Simulation summary

Crystal & Space group & Method & Energy of formation [eV/atom] & observed \\
\hline
ZrKRb2OF5 & I4mm & DFT (r2SCAN) & -3.35 & - \\
SnO & Cmce & r²SCAN+rVV10 & -1.27 & SnO (P4/nmm): formation enthalpy -285.8 kJ/mol (298 K) \\
PaMg2N3 & C2/m & DFT (r2SCAN) & -1.38 & - \\
BeLiSb & P6_3mc & hybrid DFT (HSE06) & -0.34 & - \\
ZnOHBr & Pna2_1 & r²SCAN+rVV10 & -1.18 & - \\
BaCrO3 & P4/mmm & r²SCAN+rVV10 & -2.67 & - \\
K5H(CN2)2 & P4/ncc & DFT (r2SCAN) & -0.55 & - \\
Cu3Cs3Sb2 & R-3m & r²SCAN+rVV10 & -0.28 & - \\